r²SCAN+rVV10 gives amorphous Si64B20Ge16 oxide (remark: a learned potential made the glass) a mass per unit volume of 2.383 g/cm^3, an elastic modulus of 52.7 GPa, an average cation coordination number of 3.80, a bond length (mean) of 1.601 Å and an energy of formation from the elements of -2.67 eV atom⁻¹. r²SCAN+rVV10 predicts that amorphous Si-O-N (N/(N+O) = 0.17) (remark: a learned potential made the glass) has a mass per unit volume of 2.413 g/cm^3, an elastic modulus of 99.0 GPa, an average cation coordination number of 3.98, a bond length (mean) of 1.646 Å and an energy of formation from the elements of -2.57 eV atom⁻¹. a learned potential predicts that amorphous Ta44Si36La20 oxynitride with 40% N has a density (d) of 6.124 g/cm^3, a total atom concentration of 70.67 atoms/nm³ and an average cation coordination number of 5.271. r²SCAN+rVV10 predicts that amorphous Ta0.5Nb0.3Bi0.2Ox (remark: a learned potential made the glass) has a mass per unit volume of 6.590 g/cm^3, an elastic modulus of 65.5 GPa, an average cation coordination number of 5.52, a bond length (mean) of 2.029 Å and an energy of formation from the elements of -2.72 eV atom⁻¹. r²SCAN+rVV10 predicts that amorphous In79Ga16Hf5 oxide (remark: a learned potential made the glass) has a mass per unit volume of 6.789 g/cm^3, an elastic modulus of 111 GPa, an average cation coordination number of 5.44, a bond length (mean) of 2.120 Å and an energy of formation from the elements of -1.93 eV atom⁻¹. r2SCAN predicts that amorphous Co–Fe–Hf–B (50 at.% Co, 26 at.% Fe, 9 at.% Hf and 15 at.% B) (remark: a learned potential made the glass) has a mass per unit volume of 9.130 g/cm^3, a ⟨CN⟩ of 12.1, a bond length (mean) of 2.515 Å and an energy of formation from the elements of -0.0365 eV atom⁻¹. r²SCAN+rVV10 predicts that amorphous Mg0.5Si0.5Ox (remark: a learned potential made the glass) has a mass per unit volume of 2.738 g/cm^3, an elastic modulus of 90.1 GPa, an average cation coordination number of 4.40, a bond length (mean) of 1.846 Å and an energy of formation from the elements of -2.98 eV atom⁻¹. r²SCAN+rVV10 predicts that amorphous hafnium silicon oxide (Si/(Hf+Si) = 0.14) (remark: a learned potential made the glass) has a mass per unit volume of 8.420 g/cm^3, an elastic modulus of 134 GPa, an average cation coordination number of 6.01, a bond length (mean) of 2.059 Å and an energy of formation from the elements of -3.61 eV atom⁻¹. a learned potential gives amorphous Ga–Si–Te (12 at.% Ga, 15 at.% Si and 73 at.% Te) a density (d) of 4.886 g/cm^3, a total atom concentration of 27.83 atoms/nm³ and a ⟨r⟩ of 2.65. r²SCAN+rVV10 gives amorphous Hf0.63Ti0.27Ta0.1Ox (remark: a learned potential made the glass) a mass per unit volume of 7.952 g/cm^3, an elastic modulus of 140 GPa, an average cation coordination number of 6.16, a bond length (mean) of 2.057 Å and an energy of formation from the elements of -3.54 eV atom⁻¹. r²SCAN+rVV10 gives amorphous Si–Te–S (17 at.% Si, 50 at.% Te and 33 at.% S) (remark: a learned potential made the glass) a mass per unit volume of 4.014 g/cm^3, an elastic modulus of 15.7 GPa, a ⟨CN⟩ of 2.43, a bond length (mean) of 2.441 Å and an energy of formation from the elements of -0.241 eV atom⁻¹. r²SCAN+rVV10 predicts that amorphous Ti51Ge49 oxide (remark: a learned potential made the glass) has a mass per unit volume of 3.955 g/cm^3, an elastic modulus of 78.8 GPa, an average cation coordination number of 4.76, a bond length (mean) of 1.838 Å and an energy of formation from the elements of -2.50 eV atom⁻¹. r²SCAN+rVV10 gives amorphous Ta0.5Bi0.3Ba0.2Ox (remark: a learned potential made the glass) a mass per unit volume of 7.572 g/cm^3, an elastic modulus of 56.9 GPa, an average cation coordination number of 6.04, a bond length (mean) of 2.280 Å and an energy of formation from the elements of -2.70 eV atom⁻¹. r2SCAN gives amorphous Fe55B20Co20Y5 (remark: a learned potential made the glass) a mass per unit volume of 7.249 g/cm^3, a ⟨CN⟩ of 12.1, a bond length (mean) of 2.513 Å and an energy of formation from the elements of -0.00260 eV atom⁻¹. r²SCAN+rVV10 gives amorphous Si54B31P15 oxide (remark: a learned potential made the glass) a mass per unit volume of 2.218 g/cm^3, an elastic modulus of 49.2 GPa, an average cation coordination number of 3.74, a bond length (mean) of 1.544 Å and an energy of formation from the elements of -2.72 eV atom⁻¹. r²SCAN+rVV10 gives amorphous La0.43Ti0.38Ba0.19Ox (remark: a learned potential made the glass) a mass per unit volume of 5.248 g/cm^3, an elastic modulus of 71.5 GPa, an average cation coordination number of 6.33, a bond length (mean) of 2.383 Å and an energy of formation from the elements of -3.52 eV atom⁻¹. r2SCAN gives amorphous W61Pt20Ir19 (remark: a learned potential made the glass) a mass per unit volume of 19.59 g/cm^3, a ⟨CN⟩ of 12.2, a bond length (mean) of 2.814 Å and an energy of formation from the elements of 0.110 eV atom⁻¹. r²SCAN+rVV10 predicts that amorphous Hf0.61Nb0.39Ox (remark: a learned potential made the glass) has a mass per unit volume of 7.200 g/cm^3, an elastic modulus of 106 GPa, an average cation coordination number of 6.19, a bond length (mean) of 2.061 Å and an energy of formation from the elements of -3.35 eV atom⁻¹. r²SCAN+rVV10 gives amorphous Hf0.5Ti0.39La0.11Ox (remark: a learned potential made the glass) a mass per unit volume of 7.050 g/cm^3, an elastic modulus of 128 GPa, an average cation coordination number of 6.22, a bond length (mean) of 2.103 Å and an energy of formation from the elements of -3.59 eV atom⁻¹. r²SCAN+rVV10 predicts that amorphous B0.38Si0.32Al0.3Ox (remark: a learned potential made the glass) has a mass per unit volume of 2.232 g/cm^3, an elastic modulus of 60.1 GPa, an average cation coordination number of 3.69, a bond length (mean) of 1.592 Å and an energy of formation from the elements of -2.84 eV atom⁻¹. r²SCAN+rVV10 gives amorphous Si-Mg-O-N (cation ratio Si:Mg = 69:31, N/(N+O) = 0.25) (remark: a learned potential made the glass) a mass per unit volume of 2.764 g/cm^3, an elastic modulus of 123 GPa, an average cation coordination number of 4.22, a bond length (mean) of 1.802 Å and an energy of formation from the elements of -2.46 eV atom⁻¹. r²SCAN+rVV10 predicts that amorphous Ge–Te–Se (20 at.% Ge, 39 at.% Te and 41 at.% Se) (remark: a learned potential made the glass) has a mass per unit volume of 4.857 g/cm^3, an elastic modulus of 16.5 GPa, a ⟨CN⟩ of 2.42, a bond length (mean) of 2.520 Å and an energy of formation from the elements of -0.0600 eV atom⁻¹. r²SCAN+rVV10 predicts that amorphous Ge–Te–Se (5 at.% Ge, 20 at.% Te and 75 at.% Se) (remark: a learned potential made the glass) has a mass per unit volume of 4.585 g/cm^3, an elastic modulus of 14.1 GPa, a ⟨CN⟩ of 2.15, a bond length (mean) of 2.463 Å and an energy of formation from the elements of 0.0542 eV atom⁻¹. r2SCAN predicts that amorphous Cu75Au20P5 (remark: a learned potential made the glass) has a mass per unit volume of 11.20 g/cm^3, a ⟨CN⟩ of 11.8, a bond length (mean) of 2.608 Å and an energy of formation from the elements of 0.0368 eV atom⁻¹. r²SCAN+rVV10 predicts that amorphous Zn0.7Si0.3Ox (remark: a learned potential made the glass) has a mass per unit volume of 4.355 g/cm^3, an elastic modulus of 81.7 GPa, an average cation coordination number of 4.15, a bond length (mean) of 1.878 Å and an energy of formation from the elements of -2.12 eV atom⁻¹. r²SCAN+rVV10 predicts that amorphous Ta0.73W0.27Ox (remark: a learned potential made the glass) has a mass per unit volume of 6.981 g/cm^3, an elastic modulus of 72.9 GPa, an average cation coordination number of 5.53, a bond length (mean) of 1.928 Å and an energy of formation from the elements of -2.78 eV atom⁻¹. r²SCAN+rVV10 predicts that amorphous Si50Al35Ca15 oxynitride with 22% N (remark: a learned potential made the glass) has a mass per unit volume of 2.815 g/cm^3, an elastic modulus of 121 GPa, an average cation coordination number of 4.51, a bond length (mean) of 1.891 Å and an energy of formation from the elements of -2.67 eV atom⁻¹. r2SCAN predicts that amorphous Fe58B27Cr9Co6 (remark: a learned potential made the glass) has a mass per unit volume of 7.155 g/cm^3, a ⟨CN⟩ of 12.0, a bond length (mean) of 2.429 Å and an energy of formation from the elements of 0.0309 eV atom⁻¹. a learned potential gives amorphous Y36Si28Al22Ta14 oxide a density (d) of 4.477 g/cm^3, a total atom concentration of 75.21 atoms/nm³ and an average cation coordination number of 5.311. r²SCAN+rVV10 gives amorphous Ga–Ge–Sb–Se (13 at.% Ga, 25 at.% Ge, 32 at.% Sb and 30 at.% Se) (remark: a learned potential made the glass) a mass per unit volume of 5.398 g/cm^3, an elastic modulus of 39.4 GPa, a ⟨CN⟩ of 3.27, a bond length (mean) of 2.613 Å and an energy of formation from the elements of -0.111 eV atom⁻¹. r²SCAN+rVV10 gives amorphous Ti74Nb20Ta6 oxide (remark: a learned potential made the glass) a mass per unit volume of 4.428 g/cm^3, an elastic modulus of 118 GPa, an average cation coordination number of 5.67, a bond length (mean) of 1.955 Å and an energy of formation from the elements of -3.18 eV atom⁻¹. a learned potential gives amorphous La42Si39Al19 oxide a density (d) of 4.311 g/cm^3, a total atom concentration of 68.92 atoms/nm³ and an average cation coordination number of 5.394.